Computed values

When a surface Zn atom (bonded to 5 O; 1.2 Å below the adsorbate-free surface's top heavy atom; one of 2 alike) beside intact adsorbed iPrOH on ZnO(0001) (wurtzite, hydroxylated, 5.6 bridging OH/nm²) (adsorption density 0.92 nm⁻²) is calculated with PBEsol ΔSCF on r2SCAN+rVV10 geometries (remark: the slab has an unscreened polarization field; the slab's own field lowers the top's lines by roughly 0.2 eV against the substrate's; its calibration, in a metal, may not carry over; at best metastable, as a reacted form is lower; a bond of the surface opens), the core-level Zn 2p3/2 binding energy (from the vacuum level of the adsorbate-free surface, calibrated to one measured line) is 1024.04 eV.